Calculated properties

r2SCAN run on scandium tin oxide Sc2SnO2 [I4/mmm], neutral Sn vacancy, Sn-rich finished: formation energy E_f = 0.88 eV
r2SCAN run on Y-Zn compound Y6Zn23 [Fm-3m], neutral Y vacancy, Y-rich finished: formation energy E_f = 2.82 eV
r2SCAN run on BaMnAsF [P4/nmm], neutral Ba vacancy, Ba-rich finished: formation energy E_f = 5.41 eV
r²SCAN+rVV10 run on ordered Zr0.5Ti0.5Se2 [P2/m], neutral Ti vacancy, Ti-rich finished: formation energy E_f = 6.13 eV